First-principles data

SnS-type Janus monolayer Ge2SSe having Ge–S atoms on the top face and Ge–Se atoms on the bottom face, uniform polarization reversal at fixed lattice, s is the path length over all atoms / r2SCAN+rVV10 (remark: not checked against measurements) / polar cation displacement in the armchair direction at s = 0.23 Å 0.51 Å / polar cation displacement in the armchair direction at s = 0.44 Å 0.36 Å / polar cation displacement in the armchair direction at s = 0.71 Å 0.16 Å / polar cation displacement in the armchair direction at s = 0.9 Å 0.05 Å / polar cation displacement in the armchair direction at s = 1.12 Å -0.05 Å / polar cation displacement in the armchair direction at s = 1.35 Å -0.19 Å